{"formula": "HfZr₃Ir₄Sb₄", "sg": "P-42m", "xc": "HSE06", "heat of formation [eV per atom]": -0.89}
{"formula": "(110)-oriented Au₃Cu₂ surface", "sg": "I4/mmm", "case": "6.0 Å slab", "xc": "HSE06", "calculated band gap E_g [eV]": 0.00}
{"formula": "TaTi₅In₂", "sg": "I4/mmm", "xc": "optB88-vdW", "remark": "doubtful: it includes the strain energy of another functional's geometry", "energy relative to the composition-weighted average of Ti₃In and Ta₃In in their P4/mmm forms [meV per atom]": -56.77}
{"formula": "Sr2Au3AgGa4", "sg": "P-4m2", "xc": "vdW-DF-C09", "density of states within about 0.4 eV of the Fermi energy [states/eV per atom]": 0.457}